First-principles data

Q: What does transition-state theory on r²SCAN+rVV10 give for the reaction Hf(NMe2)4 → HfC8H24N4(H)* (in which the surface's O-H bond parts, with what it took from the surface in brackets; Hf(NMe2)4 = tetrakis(dimethylamido)hafnium) at a full inhibitor layer of butyl(dimethylamino)dimethylsilane (bound by SiMe2(nBu)(NMe2) + H* → SiC6H15* + C2H7N; 2.5 per nm²) on amorphous HfO2 with 6.7 OH per nm² (1.19 nm² cell, gas at 10 Pa) (remark: not checked against measurements; a product has no bond to the surface, and might desorb; one patch of a glass that a learned potential made; the product can fall back, so it assumes a further step that takes 1 s; with estimated vibrations)?
A: The log10(net TOF / s⁻¹) at 150 °C, without competing reactions is -22.1, the log10(net TOF / s⁻¹) at 250 °C, without competing reactions is -21.9 and the log10(net TOF / s⁻¹) at 350 °C, without competing reactions is -21.7.

Task: estimate the r²SCAN+rVV10 result for the reaction MoCl5 → MoCl4* + Cl* at a full inhibitor layer of iodoethane (bound by EtI → C2H5* + I*; 1.7 per nm²) on bare TiN(100) slab (1.78 nm² surface unit cell) (remark: its electronic state is in doubt; the inhibitors move aside, over an unknown barrier).
Answer: interatomic distance between the reacting molybdenum and chlorine atoms at the transition state 3.38 angstrom and interatomic distance between the reacting chlorine and titanium atoms at the transition state 2.73 angstrom

Task: estimate the r²SCAN+rVV10 result for the reaction O-H* + Ni(dmap)2 → O-Ni(dmap)* + Hdmap (Ni(dmap)2 = bis(1-dimethylamino-2-propoxo)nickel) at a full inhibitor layer of (dimethylamino)trimethylsilane (bound by SiMe3(NMe2) + H* → SiC3H9* + C2H7N; 2.8 per nm²) on amorphous SiO₂ film surface with an areal OH density of 4.1/nm² (1.45 nm² surface unit cell) (remark: not checked against measurements; crowded by its periodic images; from a constrained structure, not a true saddle; its electronic state is in doubt; one patch of a glass that a learned potential made; the slab has a lower form).
Answer: ΔE‡ (from the adsorbed state) 2.84 eV

Q: What does r²SCAN+rVV10 give for the reaction Si(OH)(OtBu)3 → Si(OtBu)3* + OH* (Si(OH)(OtBu)3 = tris(tert-butoxy)(hydroxy)silane) at a full inhibitor layer of (dimethylamino)trimethylsilane (bound by SiMe3(NMe2) → SiC5H14N* + ½ H2; 2.0 per nm²) on W(110) (clean surface) (1.48 nm² surface unit cell) (remark: an unconfirmed saddle; its electronic state is in doubt)?
A: The interatomic distance between the reacting silicon and oxygen atoms at the transition state is 2.53 angstrom and the interatomic distance between the reacting oxygen and tungsten atoms at the transition state is 2.26 angstrom.

Task: estimate the transition-state theory on r²SCAN+rVV10 result for MoO2Cl2 adsorbed on a full inhibitor layer of aniline (bound by aniline → C6H6N* + ½ H2; 4.0 per nm²), less one molecule per cell, on Ru(0001) with O adatoms occupying 25% of the hcp hollow sites in a (2×2) array (supercell area 1.76 nm², p_gas = 10 Pa) (remark: not checked against measurements; with estimated vibrations).
Answer: log10(θ) at adsorption-desorption equilibrium for the intact molecule, 400 °C, reactions ignored 0.0